DFT results

the reaction SiO* → O* + Si* on Ru(10-11)
functional: harmonic transition-state theory on RPBE//rev-vdW-DF2
log10 of the forward rate constant in s⁻¹ (200 °C): 8.6
log10 of the forward rate constant in s⁻¹ (300 °C): 9.3
log10 of the forward rate constant in s⁻¹ (400 °C): 9.9
log10 of the backward rate constant in s⁻¹ (300 °C, per site at unit coverages): 4.4
log10 of the reaction probability per collision from the gas (300 °C): 0.0

SiH₂F₂* → SiHF₂* + H* on Mo(321)
functional: harmonic transition-state theory on rev-vdW-DF2
remark: this method missed its lab check on barriers; it probably has a faster way to split
log10 of the forward rate constant in s⁻¹ (200 °C): 13.0
log10 of the forward rate constant in s⁻¹ (300 °C): 13.0
log10 of the forward rate constant in s⁻¹ (400 °C): 13.0
log10 of the backward rate constant in s⁻¹ (300 °C, per site at unit coverages): 6.0
log10 of the reaction probability per collision from the gas (300 °C): 0.0